Calculated properties

1. PdCr2Te4 [C2/m]: PBEsol (remark: not the ground state) avg. NN distance at the Cr site (6 neighbors) 2.694 Å